| Crystal | Space group | System | Method | Remark | Result |
|---|---|---|---|---|---|
| dissociative electron capture by gaseous RhF(CO)3 to form the RhF(CO)2⁻ anion and neutral CO | - | - | ωB97M-V//ωB97X-D3(BJ) | not checked against measurements | minimum energy thermochemically required for the reaction at 0 K -0.67 eV |
| GaAs (F-43m) with Se replacing 3.12% of the As atoms (6.9×10²⁰ cm⁻³) | - | neutral dopants in a periodic supercell, undoped r2SCAN lattice parameters, without SOC | TASK on r2SCAN geometries | the same calculation in HSE06 missed its lab check | computed ΔEg (undoped host, same electron density, jellium background) -0.015 eV |
| gaseous W(N2)⁻ | - | quartet, anion of: (dinitrogen)tungsten | B2GP-PLYP-D3(BJ)//ωB97X-D3(BJ) | a ground state's spin is unsure | spin-state splitting E_sextet − E_quartet (no ZPE) -0.01 eV |
| the gas-phase dissociative electron attachment e⁻ + TaF5(NCMe) → TaF4(NCMe) + F⁻ | - | NCMe: acetonitrile | ωB97M-V//ωB97X-D3(BJ) | not checked against measurements | minimum energy thermochemically required for the reaction at 0 K 2.86 eV |
| Al | Fm-3m | As on Al's site at the coherent twin boundary on (111) | r2SCAN (VASP) | - | V_rel (far from the fault) 2.9 Å³ |
| the gas-phase dissociative ionization e⁻ + RuO(OH) → RuO⁺ + OH + 2 e⁻ | - | - | r2SCAN-D4//ωB97X-D3(BJ) | not checked against measurements; a ground state's spin is unsure | minimum energy thermochemically required for the reaction at 0 K 12.68 eV |
| gas-phase conversion of Ru(dmbd)(CO)2 into RuH(dmbd)(CH3)(CO)2 through oxidative addition of CH4 | - | dmbd: 2,3-dimethylbutadiene | PW6B95-D3(BJ)//ωB97X-D3(BJ) | the same calculation in ωB97M-V missed its lab check on activation energies | singlet TS enthalpy at 298 K with respect to the isolated reactants (step 2 of 2) 69.9 kJ mol⁻¹ |
| an isolated pair of neutral Hf and Pt atoms | - | lowest electronic state found, spin-unrestricted | scalar-relativistic ωB97M-V | unlike r2SCAN's | number of unpaired electrons (nα − nβ) at r = 0.45 Å 0.00; number of unpaired electrons (nα − nβ) at r = 1.4 Å 0.00 |
| amorphous Si3N4 surface with 4.3 NH2 nm⁻² and 4.3 NH nm⁻² | - | MoO2Cl2 adsorbed on a full inhibitor layer of butyltrihydroxysilane (bound by Si(nBu)(OH)3 + NH2* → SiC4H11O3* + NH3; 3.4 per nm²), 1.16 nm² of surface per supercell | ωB97M-V//r2SCAN+rVV10 | not checked against measurements; one patch of a glass that a learned potential made; the slab has a lower form | adsorption energy for molecular (undissociated) adsorption, negative if favourable -0.69 eV |
| elementary step Al(CH3CH(CH2)CH3)3Cl* → Al(CH3CH(CH2)CH3)2Cl* + CH3CH(CH2)CH3* over the Al–Co-terminated (110) surface of CoAl | - | - | RPBE//rev-vdW-DF2 | this method puts whole depositions too far uphill | reaction energy E_rxn, non-interacting separate adsorbates -0.99 eV |
| otherwise bare Si(001)-2×1 surface with a full top layer of Ge atoms | - | reaction As (adatom) + Ge (top layer) → As (top layer) + Ge (adatom) (an adatom's exchange into the top layer), slab model with a 2.36 nm² lateral cell | transition-state theory on HSE06-D3(BJ)//r2SCAN+rVV10 | not checked against measurements | log k (base 10, s⁻¹), 400 °C 7.6; log k (base 10, s⁻¹), 600 °C 8.8; log k (base 10, s⁻¹), 800 °C 9.5; log k (base 10, s⁻¹), 1000 °C 10.1 |
| bixbyite In2O3 | Ia-3 | Br on O's site, charge +3, atom: O with 1 Br at 1.82 Å and 2 In at 2.32 to 2.33 Å, 1.8 Å from the defect | r²SCAN | - | ground-state Bader charge of O -0.94 e |
| clean Ge0.875Sn0.125(001)-(2×1) surface of a layer commensurate with the germanium lattice (−1.9% in-plane strain) | - | reaction BH3(g) → BH2* + H* (dissociative adsorption) at the two atoms of one dimer (bare Ge and bare Ge), slab model with a 2.56 nm² lateral cell | r2SCAN+rVV10 | not checked against measurements; one random arrangement of the alloy | binding energy before reaction (negative if bound) -1.46 eV |
| gas-phase reaction RuCp2 + SiF(OSiH3)3 → RuCpF + Si(OSiH3)3(cyclo[CHCHCHCHCH]) | - | second reactant: a molecular model of a fluoride; surface modeled: silica | PW6B95-D3(BJ)//ωB97X-D3(BJ) | not checked against measurements | singlet TS enthalpy at 298 K with respect to the isolated reactants (step 1 of 2) 225.9 kJ mol⁻¹ |
| Al2O3 (amorphous) on MoS2 (monolayer) | - | mean line of the regular Mo atoms inside the monolayer MoS2 in a stack | r2SCAN ΔSCF on HSE06+D3(BJ) geometries | one small model of the interface | core-level Mo 3d5/2 binding energy (from the valence band maximum of monolayer MoS2, calibrated to one measured line) 228.50 eV |
| Mo | Im-3m, no. 229 | step running along the [001] direction on the (110) facet, one atomic layer in height, derived from (310) without reconstruction, steps separated by terraces of width 4.4 Å | GGA-PBEsol | such dipoles came out smaller than the few measured ones | dipole moment per step-edge period μ_step (positive for a work function decrease) 0.290 D |